{"compound": "monoclinic KCrAs2O7", "space_group": "C2", "method": "PBEsol", "volume per atom [A^3/atom]": 17.7}
{"compound": "WMoS4", "system": "sheet, +0.5% biaxial strain in its plane", "method": "PBE", "calculated energy band gap [eV]": 1.62}
{"compound": "hexagonal WMoS2Se2", "space_group": "P-6m2", "system": "+1.5% biaxial strain in the (0001) plane", "method": "PBE+D3(BJ)", "lattice constant a [Å]": 3.261, "lattice parameter c [Å]": 12.33, "volumetric mass density [g/cm³]": 7.338, "average nearest-neighbor distance [Å]": 2.479, "minimum first-shell distance around S [Å]": 2.426, "longest S–neighbour distance in the first coordination sphere [Å]": 2.426}
{"compound": "tetragonal LuBiAl2O6", "space_group": "P4/mmm", "system": "on the lattice of LaBiAl2O6", "method": "LDA", "calculated energy band gap [eV]": 2.24}
{"compound": "trigonal GeHfCSn", "space_group": "P3m1", "method": "PET-OMat-S (machine-learned potential)", "enthalpy of formation [eV atom⁻¹]": 0.40}
{"compound": "tetragonal Sr2MnO4", "space_group": "I4/mmm", "method": "SCAN", "net magnetic moment μ [μ_B/atom]": 0.43}
{"compound": "cubic Ba2ZrPbO6", "space_group": "Fm-3m", "system": "-2% biaxial strain in the (001) plane", "method": "PBE+rVV10L", "calculated smallest valence-to-conduction band gap at the same k-point [eV]": 2.335}
{"compound": "orthorhombic CdSnSeTe", "space_group": "Pmm2", "method": "PBE+D3", "D(E) averaged from about 0.2 eV below to about 0.2 eV above E_F [states/eV per atom]": 0.137}
{"compound": "B1 ScN", "system": "+0.5% uniaxial strain along [001]", "method": "PBEsol", "D(E) averaged from about 0.2 eV below to about 0.2 eV above E_F [states/eV per atom]": 0.031, "E(ε) − E(0) [meV/atom]": 0.293, "axial stress under uniaxial loading (tensile positive) [GPa]": 1.862}
{"compound": "tetragonal MnFeNi6", "space_group": "P4/mmm", "method": "SCAN", "D(E) averaged from about 0.2 eV below to about 0.2 eV above E_F [states/eV per atom]": 0.441, "spin polarization around the Fermi energy [%]": -30.68, "max. atomic spin moment m_s [μ_B]": 3.612}
{"compound": "rhombohedral Zr2Ti2VN5", "space_group": "R-3m", "system": "+1.6% biaxial strain in the (0001) plane", "method": "LDA", "D(E) averaged from about 0.2 eV below to about 0.2 eV above E_F [states/eV per atom]": 0.498}
{"compound": "tetragonal CoCuAl2", "space_group": "P4/mmm", "method": "MACE-MPA-0 (machine-learned potential)", "polycrystalline shear modulus in the Voigt-Reuss-Hill approximation [GPa]": 71.46, "aggregate Young's modulus Y (VRH) [GPa]": 186.8, "elastic constant C11 [GPa]": 287.0, "elastic constant C12 [GPa]": 67.65, "elastic constant C13 [GPa]": 133.3, "elastic constant C33 [GPa]": 208.8}